Calculated properties

GGA-PBEsol predicts that the band of the O-H stretch of hydrogen-bonded OH bonded to Hf (one mode per cell) at the reacting site after the step O-Hf(C5H5)(NMe2)(OH)* + H2O → O-Hf(C5H5)(OH)2* + HNMe2 (earlier: HfCp(NMe2)3 binds at O-H and loses NMe2 as HNMe2, then H2O replaces the grafted group's NMe2 with OH, releasing HNMe2) on (101) surface of α-cristobalite SiO$_{2}$ with 4.9 Q³ silanols/nm² (supercell cross-section 1.6 nm²) (remark: not checked against measurements; the product may have lower forms) has an absolute IR intensity A per cell (E-field perpendicular to the surface) of 130 km/mol.